Calculated properties

- C15 Pt<sub>2</sub>Pu, (111) face, top layer half a layer of Pt, then Pu: r²SCAN work function φ 3.29 eV
- SnZn<sub>2</sub>Se<sub>4</sub> in I-4, No. 82, missing tin atom: HSE (remark: further charges may be stable) (2+/+) double donor level above the valence band 0.76 eV, (2+/+) double donor level below the conduction band 1.01 eV, (+/0) donor level above the valence band 1.11 eV, (+/0) donor level below the conduction band 0.66 eV, (0/-) acceptor level above the valence band 1.51 eV, (0/-) acceptor level below the conduction band 0.26 eV
- beta-Al2TiO5 in Cmcm, F on O's site, site 8f at 0 0.04 0.62: r²SCAN with HSE06 band edges 0–0 transition energy for hole capture starting from charge state 0 3.83 eV, relaxation energy E<sub>rel</sub> (hole capture, initial charge 0) 0.70 eV, mean phonon energy ħω for hole capture at q = 0 93 meV, lower bound to the Huang-Rhys S factor for hole capture at a centre in charge state 0 7.5, classical hole capture barrier (q = 0) 3.51 eV, luminescence band maximum for radiative capture of a hole by the defect with charge 0 3.13 eV
- Zn<sub>2</sub>CaP<sub>2</sub> in P-3m1, No. 164, (0001) face, top layer Zn, then P: r²SCAN mean tensile surface stress (τ<sub>11</sub> + τ<sub>22</sub>)/2 0.7 N/m
- Ga<sub>2</sub>Ca<sub>3</sub>P<sub>4</sub> in C2/c, No. 15, substitutional carbon impurity at the phosphorus site, 8f lattice site located at 0.15, 0.09, 0.94: r²SCAN with HSE06 band edges (0/-) acceptor level above the valence band 0.02 eV, (0/-) acceptor level below the conduction band 1.66 eV
- Ag2WS4 in P-42m: HSE calculated electronic band gap of a single layer 2.30 eV
- ZrMn4Al in F-43m, (111) surface, ending in 3 Mn over Zr: r²SCAN work function φ 4.36 eV
- Ga4SiO8 in C2/m, N on O's site, site 4i at 0.35 0 0.54: r²SCAN with HSE06 band edges photoluminescence linewidth at 300 K for recombination of a conduction-band electron with the defect in charge state 0 0.73 eV